Simulation summary

Experiment gives BaO (halite, Fm-3m) a bulk modulus of 66.2 GPa (298 K, isothermal, K' fixed at 5.7).
Q: What does r²SCAN+rVV10 give for B8 baria?
A: The incompressibility is 78 GPa.

Q: What does r²SCAN give for orthorhombic Pt5Ga3 [Pmma]?
A: The incompressibility is 189 GPa.

Task: estimate the r²SCAN result for monoclinic Ca2LaYGa2O8 [P21/m].
Answer: incompressibility 122 GPa

Q: What does r²SCAN give for rhombohedral BeSnO3 [R-3c]?
A: The incompressibility is 210 GPa.

Task: estimate the r²SCAN+rVV10 result for tetragonal BaLa6ThAs7S [P4/mmm].
Answer: incompressibility 72 GPa

Task: estimate the r²SCAN result for tetragonal CsTi2As2O [I4/mcm].
Answer: incompressibility 54 GPa

Q: What does r²SCAN+U give for monoclinic MnAlTi5TaO16 [P2]?
A: The incompressibility is 228 GPa.

Task: estimate the PBEsol result for B18C5N17 [I-4].
Answer: incompressibility 382 GPa

Task: estimate the r²SCAN result for orthorhombic Hf5Ti2N8 [Cmcm].
Answer: incompressibility 262 GPa

Task: estimate the r²SCAN result for cubic LuIn3O6 [Ia-3].
Answer: incompressibility 165 GPa

Task: estimate the r²SCAN+rVV10 result for cubic MoSeI [F-43m].
Answer: incompressibility 56 GPa

Q: What does r²SCAN+rVV10 give for monoclinic potassium heptafluoroprotactinate(V) (K2PaF7) [C2/c]?
A: The incompressibility is 46 GPa.